In experiments on CoPd (Fm-3m), the saturation moment per atom is 1.16 μB (extrapolated to 0 K and infinite field, magnetic induction). GGA-PBE gives the Co-Pd compound CoPd [R-3m] (2:2 superlattice) a net magnetic moment of 1.1 μB/atom.

GGA-PBEsol predicts that Pb2HfZrO6 [P4mm] (2 + 2 superlattice) has a mean electron effective mass of 0.32 m_e.